DFT-PBE predicts that the (10-10) surface of NbSiC2 (P63mc) (5.5 Å film) (remark: doubtful: it includes the strain energy of another functional's geometry) has a surface energy σ of 1.68 J m-2.